{"formula": "(010)-oriented orthorhombic ordered Sc0.6Ga0.4N surface", "sg": "Immm", "case": "6.7-Å-thick slab", "xc": "DFT-LDA", "remark": "doubtful: it includes the strain energy of another functional's geometry", "surface energy [J/m2]": 1.28}
{"formula": "rhombohedral Al4CoIr2La", "sg": "R-3m", "xc": "r2SCAN-L", "density of states within about 0.4 eV of the Fermi level [states/eV per atom]": 0.430}
{"formula": "(100)-oriented monoclinic Ni2Pt3Co surface", "sg": "C2/m", "case": "19.4-Å-thick slab", "xc": "PBEsol+DMFT", "largest lasting moment of a d shell in the paramagnet [μB]": 1.583, "largest instantaneous moment of a d shell [μB]": 1.919, "mass enhancement of the quasiparticles": 2.640}
{"formula": "triclinic Ti5N2", "sg": "P-1", "case": "neutral missing Ti atom (v_Ti) (site 2 of 3), 28-atom supercell, N-rich conditions", "xc": "HSE06 hybrid DFT", "remark": "doubtful: it includes the strain energy of another functional's geometry", "defect formation energy [eV]": 1.99}
{"formula": "(001)-oriented orthorhombic YLaGe3 surface", "sg": "Cmcm", "case": "6.0-Å-thick slab", "xc": "r2SCAN meta-GGA", "work function [eV]": 3.55}
{"formula": "(111)-oriented cubic CeCs2I6 surface", "sg": "Fm-3m", "case": "20.3-Å-thick slab", "xc": "HSE06 hybrid DFT", "ionization energy [eV]": 6.35}
{"formula": "trigonal Zn2Cd4Se5Te", "sg": "P3m1", "case": "Br dopant on a Se site (Br_Se) (site 2 of 5), 1 out of 15", "xc": "PET-OMat-S (machine-learned potential)", "substitution energy [eV]": 0.24}
{"formula": "(100)-oriented monoclinic Hg2SnCs2Te4 surface", "sg": "C2/m", "case": "8.1-Å-thick slab", "xc": "vdW-DF3-opt2", "remark": "doubtful: it includes the strain energy of another functional's geometry", "surface energy [J/m2]": 0.28}